Calculated properties

Compound, System, Theory, Remark, Energy of the crystal that it was cut from relative to the bulk monoclinic (P21/c) phase [meV per cation]
freestanding (011)-oriented antipolar Pbca HfO2 thin film with a thickness of 5 cation layers, "indexing cell: 10.0 × 5.2 × 5.0 Å, adsorbates: none", PBEsol on r2SCAN+rVV10 geometries, not checked against measurements, 42.3
unsupported (111) nanosheet comprising 5 cationic layers of orthorhombic Pca21-ZrO2, "polar along c, each face carrying 3 H2O per 46 Å² surface cell", r2SCAN+rVV10, not checked against measurements, 34.8
a free-standing (112) film of 6 cation layers cut from tetragonal (P42/nmc) Hf0.5Zr0.5O2, "indexed on a 3.6 × 3.6 × 5.2 Å cell, Hf and Zr in alternate planes, bare", HSE06 on r2SCAN+rVV10 geometries, not checked against measurements, 124.8